Calculated properties

formula	symmetry	functional	result
Rb₃Y₃PtO₈	#166	r²SCAN	nearest neighbours (Pt–O) 2.10 Å; nearest neighbours (Y–O) 2.25 Å; nearest neighbours (Rb–O) 2.88 Å
La₂Y₃Sn₄	#14	r²SCAN	nearest neighbours (Y–Sn) 3.07 Å; nearest neighbours (La–Sn) 3.24 Å
Sr₁₀As₄O₃	#139	r2SCAN+rVV10	nearest neighbours (Sr–O) 2.47 Å; nearest neighbours (Sr–As) 3.08 Å
UO₂Cl₂·H₂O	#11	r2SCAN+rVV10	nearest neighbours (O–H) 0.97 Å; nearest neighbours (U–O) 1.75 Å; nearest neighbours (H–Cl) 2.43 Å